DFT results

α-cristobalite SiO2(101) with 4.9 single silanols per nm², O atom (in C3MnO3; bonded to C; one of 3 alike) of the adsorbed product of the step O-H* + Mn(MeCp)(CO)3 → O-Mn(CO)3* + MeCpH, coverage 0.61 per nm²
functional: PBEsol ΔSCF on r2SCAN+rVV10 geometries
remark: its lab check passed, but had no case like this; the product may have lower forms
O 1s core-level binding energy (CLBE, from the surface's pre-adsorption vacuum level, aligned to one measured peak): 538.88 eV
E_B(O 1s) − E_B(substrate O 1s): 0.94 eV